DFT results

transition state of the gas-phase ligand exchange V(N(CH3)2)4 + AlH3 → VH(N(CH3)2)3 + AlH2(N(CH3)2), doublet path, step 1 of 2 by ωB97X-D3(BJ) => r_V–N (bond cleaved in the reaction) 1.85 Å, MBO(V–N) for the bond broken during the reaction 0.94, r_Al–H (bond cleaved in the reaction) 1.58 Å, MBO(Al–H) for the bond broken during the reaction 0.94, distance between the V and H atoms that become bonded in the reaction 4.26 Å, V-H Mayer bond order (bond formed by the reaction) 0.00
otherwise clean Si(111)-2x2 adatom structure, reaction F* + H* → HF(g) (recombinative desorption) at an adatom and the nearest rest atom (Si-F and Si-H), 1.54 nm² cell by RPBE//r²SCAN+rVV10 (remark: not checked against measurements) => reaction energy including product desorption 2.48 eV, ΔE_r to the adsorbed product state, prior to desorption 2.27 eV, energy cost of desorbing the gaseous product from the surface 0.22 eV